Calculated properties

Crystal  Case  Theory  Net spin on all the C atoms [electrons]  Net spin on all the Si atoms [electrons]
3C-SiC  silicon–carbon divacancy, 3C polytype, charge 0, spin 1, about C3v symmetry  DD-PBE0 on HSE06 geometries  1.88  0.12